Within PBEsol ΔSCF on r2SCAN+rVV10 geometries, an N atom (in C16H40N4Ta; bonded to C and Ta) of reacted Ta(NtBu)(NEt2)3 (turned into C16H40N4Ta (with H from the slab, on O)) on hydroxylated (-111) surface of monoclinic HfO2 with 2.3 terminal and 2.3 bridging OH groups per nm² (adsorption density 0.57 nm⁻²) (remark: not checked against measurements; other products may be lower) is found to have a core-level N 1s binding-energy shift (relative to N bonded to C and Ta in gaseous Ta(NtBu)(NEt2)3) of -0.24 eV.